DFT results

Compound & Space group & Case & Theory & Surface energy [J/m²] \\
\hline
(10-11)-oriented SrTiO3 surface & R-3, No. 148 & film thickness 17.8 Å & rigid-ion Morse (force field) & 1.0 \\